When PbSe4 [P1] is calculated with HSE06 hybrid DFT, the calculated band gap is 1.57 eV. When ordered Hf0.5Zr0.5O2 [P-4m2] is calculated with r2SCAN meta-GGA, the density is 8.25 g/cm³, the energy above competing phases is 38 meV/atom and the cohesive energy is 7.64 eV/atom. When InSiPS [P63mc] is calculated with HSE06 hybrid DFT, the complexity factor of the electrons in HSE06 is 14.7, the electron mass in HSE06, in the lightest direction is 0.29 mₑ, the electron mass in HSE06, in the heaviest direction is 1.20 mₑ, the least vertical distance from the electrons' band to the next, near its edge, in HSE06 is 0.00 eV, the assured complexity factor of the electrons in HSE06 is 14.7 and the assured density-of-states mass of the electrons in HSE06 is 2.31 mₑ. We ran HSE06 hybrid DFT on NaAg3Si2O6 [Pca21] and found that its calculated least direct gap is 2.62 eV. We ran r2SCAN meta-GGA on quartz (SiO2) [P3221] and found that its net magnetic moment is 0.00 μB per atom. When GaZr7N8 [Fm-3m] is calculated with r2SCAN meta-GGA, the bulk modulus is 250 GPa. When the (110) surface of Tl3FeS4 [C2] is calculated with r2SCAN meta-GGA, the surface energy is 0.12 J/m². We ran AMSET without the carriers' screening of phonons (r²SCAN's bands fitted to HSE06's, with spin-orbit coupling) on TlTaS3 [Pnma] (temperature: 600, bands: hse06, carriers: electrons, doping: 19) and found that its mobility of electrons at 600 K by AMSET is 4 cm²/(V s), its mobility of electrons at 600 K by AMSET along the second-best axis is 1 cm²/(V s), its share of polar phonons in the pure crystal's scattering of electrons at 600 K is 97 %, its rate at which polar phonons scatter electrons in the pure crystal at 600 K is 476.5 per ps, its mobility with 10¹⁹ electrons per cm³ at 600 K by AMSET is 4 cm²/(V s) and its conductivity with 10¹⁹ electrons per cm³ at 600 K by AMSET is 6 S/cm.